Simulation summary

Compound & Space group & Method & Bulk over shear modulus & Longitudinal sound speed [km/s] & Transverse sound speed [km/s] & Mean sound speed [km/s] & Debye temperature [K] & Minimum lattice thermal conductivity [W/(m K)] \\
\hline
At2Li5N & Immm, no. 71 & r²SCAN & 1.81 & 2.97 & 1.68 & 1.86 & 199 & 0.45 \\